First-principles data

| compound | case | functional | net spin within the atom's Voronoi cell [electrons] |
|---|---|---|---|
| monoclinic hafnium oxide | Nb_Hf-V_O pair, charge -1, spin 1, on the O site with 4 Hf at a mean 2.20 Å, about C1 symmetry, nucleus: Nb with 6 O at 2.12 to 2.26 Å, part of the defect and with the most spin | DD-PBE0 on HSE06 geometries | 1.474 |